compound  symmetry  system  theory  result
monoclinic CaCdBr$_4$  No. 12  -  PBE+D3(BJ)  formation enthalpy -1.68 eV/atom
orthorhombic ordered In$_{0.5}$Al$_{0.5}$As$_{0.25}$Sb$_{0.75}$  No. 44  at 0.5 GPa  DFT-r2SCAN  lattice parameter a 5.699 Å; unit cell dimension b 5.801 Å; unit-cell parameter c 11.99 Å; calculated density 6.064 g cm⁻³; mean NN distance 2.746 Å; minimum first-shell coordination distance d$_{min}$ of Sb 2.760 Å
trigonal HfTaCN  No. 156  -  DFT-PBEsol  atomic volume 11.5 A^3/atom
tetragonal ordered Hf$_{0.75}$Zr$_{0.25}$O$_2$  No. 115  -2% equibiaxial strain in (001)  DFT-PBE  atomic volume 11.0 A^3/atom